First-principles data

Task: estimate the RPBE//PBE0-D3(BJ) result for the gas-phase reaction Al(dmap)(CH3)2 → Al(dmap)(CH3) + CH3 (dmap: 1-dimethylamino-2-propoxide) (remark: not checked against measurements).
Answer: heat of reaction, ΔH, at 298 K 313.2 kJ mol⁻¹

Task: estimate the r2SCAN-D4//ωB97X-D3(BJ) result for the gas-phase insertion Co(tmeda)Cl2 + SiH2 → Co(SiH2Cl)(tmeda)Cl (tmeda: tetramethylethylenediamine) (remark: the same calculation in ωB97M-V missed its lab check on transition metals' reaction enthalpies).
Answer: reaction enthalpy ΔHr (298 K) -218.7 kJ mol⁻¹

Task: estimate the rev-vdW-DF2//PBE0-D3(BJ) result for the gas-phase reaction IrF3 → IrF2 + F (remark: not checked against measurements).
Answer: heat of reaction, ΔH, at 298 K 362.4 kJ mol⁻¹

Q: What does CCSD(T)//PBE0-D3(BJ) give for the gas-phase reaction Sc(OEt)3 → ScH(OEt)2 + MeCHO (remark: not checked against measurements)?
A: The ΔrH(298 K) is 247.7 kJ mol⁻¹.

Q: What does PBE0-D3(BJ) give for the gas-phase reaction SbH2(NH2) → SbH + NH3 (remark: not checked against measurements)?
A: The ΔrH(298 K) is 66.9 kJ mol⁻¹ and the ΔS of reaction at T = 298 K and p = 1 bar is 120 J/(mol K).

Task: estimate the r2SCAN-D4//PBE0-D3(BJ) result for the gas-phase reaction POCl3 + HF → POFCl2 + HCl.
Answer: ΔrH(298 K) -50.4 kJ mol⁻¹

Task: estimate the r2SCAN-D4//PBE0-D3(BJ) result for the gas-phase reaction MoO2Cl2 + SiH4 → MoO2HCl + SiH3Cl (remark: not checked against measurements).
Answer: ΔrH(298 K) 58.0 kJ mol⁻¹

Task: estimate the ωB97M-V//PBE0-D3(BJ) result for the gas-phase reaction TiF4 + H2 → TiHF3 + HF (remark: not checked against measurements).
Answer: ΔrH(298 K) 181.1 kJ mol⁻¹, Gibbs free energy change of the reaction at 298 K and 1 bar 170 kJ mol⁻¹, Gibbs free energy change of the reaction at 500 K and 1 bar 164 kJ mol⁻¹ and Gibbs free energy change of the reaction at 700 K and 1 bar 157 kJ mol⁻¹

Task: estimate the PW6B95-D3(BJ)//ωB97X-D3(BJ) result for the insertion channel of the gas-phase SiH2 + NbCl5 reaction leading to Nb(SiH2Cl)Cl4 (remark: the same calculation in ωB97M-V missed its lab check on transition metals' reaction enthalpies).
Answer: reaction enthalpy ΔHr (298 K) -234.7 kJ mol⁻¹

Q: What does PBE0-D3(BJ) give for the gas-phase reaction MoCl4 + NH3 → MoCl3(NH2) + HCl (remark: not checked against measurements)?
A: The ΔrH(298 K) is 47.9 kJ mol⁻¹ and the ΔS of reaction at T = 298 K and p = 1 bar is 16 J/(mol K).

Task: estimate the PBE0-D3(BJ)//ωB97X-D3(BJ) result for the gas-phase ligand exchange AlH(CH3)2 + Zn(C2H5)2 → AlH(C2H5)(CH3) + Zn(C2H5)(CH3) (remark: not checked against measurements).
Answer: reaction enthalpy ΔHr (298 K) -2.6 kJ mol⁻¹

Q: What does CCSD(T)//PBE0-D3(BJ) give for the gas-phase reaction CH3CH2CHCH2 → CH2CHCH2 + CH3 (remark: the program warned about an electronic state)?
A: The heat of reaction, ΔH, at 298 K is 312.8 kJ mol⁻¹.

Task: estimate the PBE0-D3(BJ)//ωB97X-D3(BJ) result for the gas-phase reaction MoOCl4 + HOSiH2OSiH2OH → Mo(OSiH2OSiH2OH)(OH)Cl4 (second reactant: a molecular model of a pair of neighbouring silanols; surface modeled: silica) (remark: not checked against measurements).
Answer: reaction enthalpy ΔHr (298 K) 3.1 kJ mol⁻¹

Task: estimate the PW6B95-D3(BJ)//ωB97X-D3(BJ) result for the MoO2Br + SiBrCl3 abstraction channel of the gas-phase MoO2Br2 + SiCl3 reaction (remark: the same calculation in ωB97M-V missed its lab check on transition metals' reaction enthalpies).
Answer: reaction enthalpy ΔHr (298 K) -28.0 kJ mol⁻¹

Task: estimate the CCSD(T)//PBE0-D3(BJ) result for the gas-phase reaction Ru(cymene)(chd) → Ru(cymene) + chd (chd: 1,3-cyclohexadiene, cymene: p-cymene) (remark: not checked against measurements).
Answer: heat of reaction, ΔH, at 298 K 386.5 kJ mol⁻¹

Task: estimate the ωB97M-V//PBE0-D3(BJ) result for the gas-phase reaction Ga(NEt2) → GaH + EtN=CHMe (remark: not checked against measurements).
Answer: ΔrH(298 K) 151.3 kJ mol⁻¹, Gibbs free energy change of the reaction at 298 K and 1 bar 103 kJ mol⁻¹, Gibbs free energy change of the reaction at 500 K and 1 bar 70 kJ mol⁻¹ and Gibbs free energy change of the reaction at 700 K and 1 bar 36 kJ mol⁻¹

Task: estimate the ωB97M(2)//PBE0-D3(BJ) result for the gas-phase reaction GeH3Cl → GeH2 + HCl (remark: not checked against measurements).
Answer: ΔrH(298 K) 216.3 kJ mol⁻¹

Task: estimate the ωB97M-V//ωB97X-D3(BJ) result for the gas-phase oxidative addition WCp2 + H2O → WHCp2(OH) (remark: this method missed its lab check on transition metals' reaction enthalpies; strong spin-orbit coupling is left out).
Answer: reaction enthalpy ΔHr (298 K) -136.3 kJ mol⁻¹, Gibbs free energy change for the reaction at 100 °C and 1 bar -70.1 kJ mol⁻¹, Gibbs free energy change for the reaction at 200 °C and 1 bar -52.9 kJ mol⁻¹, Gibbs free energy change for the reaction at 300 °C and 1 bar -35.8 kJ mol⁻¹ and Gibbs free energy change for the reaction at 400 °C and 1 bar -19.0 kJ mol⁻¹

Q: What does ωB97M(2)//PBE0-D3(BJ) give for the gas-phase reaction Si(NHtBu)(OMe)3 → Si(NH2)(OMe)3 + Me2C=CH2 (remark: not checked against measurements)?
A: The ΔrH(298 K) is 68.4 kJ mol⁻¹.

Task: estimate the optB88-vdW//PBE0-D3(BJ) result for the gas-phase reaction C2H2 → CHC + H.
Answer: heat of reaction, ΔH, at 298 K 557.5 kJ mol⁻¹

Q: What does ωB97M-V//PBE0-D3(BJ) give for the gas-phase reaction cyclo[CH(CH(CH3)2)CH2CH2CH(CH3)CH2CH2] → cyclo[CH(CH(CH3)2)CH2CH2CH(CH3)CHCH] + H2 (remark: not checked against measurements)?
A: The heat of reaction, ΔH, at 298 K is 118.4 kJ mol⁻¹.

Task: estimate the PBE0-D3(BJ) result for the gas-phase reaction WO2I2 → WOI2 + O (remark: not checked against measurements).
Answer: heat of reaction, ΔH, at 298 K 653.3 kJ mol⁻¹ and molar reaction entropy at 298 K, 1 bar 158 J/(mol K)

Q: What does PBE0-D3(BJ) give for the gas-phase reaction Al(CH3O)I2 → AlHI2 + HCHO (remark: not checked against measurements)?
A: The heat of reaction, ΔH, at 298 K is 220.3 kJ mol⁻¹ and the molar reaction entropy at 298 K, 1 bar is 146 J/(mol K).

Task: estimate the PW6B95-D3(BJ)//ωB97X-D3(BJ) result for the gas-phase reaction Hf(N(CH3)2)3Cp + cyclo[OSiH2OSiH2] → Hf(OSiH2OSiH2N(CH3)2)(N(CH3)2)2Cp (second reactant: a molecular model of a siloxane ring of two Si; surface modeled: silica) (remark: not checked against measurements).
Answer: reaction enthalpy ΔHr (298 K) -193.3 kJ mol⁻¹

Task: estimate the CCSD(T)//ωB97X-D3(BJ) result for gas-phase abstraction from SiH4 by atomic oxygen to form SiH3 and OH.
Answer: reaction enthalpy ΔHr (298 K) -41.3 kJ mol⁻¹

Task: estimate the r2SCAN-D4//ωB97X-D3(BJ) result for the gas-phase silylation Ta(CH3)3Cl2 + SiH4 → Ta(SiH3)(CH3)2Cl2 + CH4 (remark: not checked against measurements).
Answer: reaction enthalpy ΔHr (298 K) -8.2 kJ mol⁻¹

Task: estimate the r2SCAN-D4//PBE0-D3(BJ) result for the gas-phase reaction SnH3(NHtBu) → SnH2 + tBuNH2 (remark: not checked against measurements).
Answer: ΔrH(298 K) 75.0 kJ mol⁻¹

Task: estimate the r2SCAN-D4//ωB97X-D3(BJ) result for the gas-phase oxidative addition RhCl(PF3) + HI → RhHClI(PF3) (remark: the same calculation in ωB97M-V missed its lab check on transition metals' reaction enthalpies).
Answer: reaction enthalpy ΔHr (298 K) -197.2 kJ mol⁻¹

Q: What does PW6B95-D3(BJ)//ωB97X-D3(BJ) give for the gas-phase oxidative addition Ru(Me-amd)2(CO) + SiH4 → RuH(Me-amd)2(SiH3)(CO) (Me-amd: N,N'-dimethylacetamidinate) (remark: the same calculation in ωB97M-V missed its lab check on transition metals' reaction enthalpies; a species has a lower, rearranged form; the bond is only partly broken in the product)?
A: The reaction enthalpy ΔHr (298 K) is -97.8 kJ mol⁻¹.

Q: What does r2SCAN-D4//PBE0-D3(BJ) give for the gas-phase reaction Hf(OEt)4 + NH3 → Hf(NH2)(OEt)3 + EtOH (remark: not checked against measurements)?
A: The ΔrH(298 K) is 73.8 kJ mol⁻¹.

Q: What does PW6B95-D3(BJ)//ωB97X-D3(BJ) give for the gas-phase abstraction GeCl4 + CH3 → GeCl3 + CH3Cl?
A: The reaction enthalpy ΔHr (298 K) is 18.0 kJ mol⁻¹.

Task: estimate the ωB97M-V//ωB97X-D3(BJ) result for the insertion channel of the gas-phase SiCl2 + CuCl reaction leading to Cu(SiCl3) (remark: this method missed its lab check on transition metals' reaction enthalpies).
Answer: reaction enthalpy ΔHr (298 K) -171.9 kJ mol⁻¹, Gibbs free energy change for the reaction at 100 °C and 1 bar -112.3 kJ mol⁻¹, Gibbs free energy change for the reaction at 200 °C and 1 bar -96.0 kJ mol⁻¹, Gibbs free energy change for the reaction at 300 °C and 1 bar -79.8 kJ mol⁻¹ and Gibbs free energy change for the reaction at 400 °C and 1 bar -63.6 kJ mol⁻¹